First-principles data

| compound | symmetry | system | functional | remark | result |
|---|---|---|---|---|---|
| CuZnAl4 | I422, #97 | - | PET-MAD-S 1.6 (machine-learned potential) | - | V/N 15 Å3/atom |
| TiSi3C4 | P-4m2, #115 | Sc(Ti), 1 out of 4 | GGA-PBE | doubtful | net μ_spin per cell 0.111 μB; largest on-site spin moment 0.018 μB |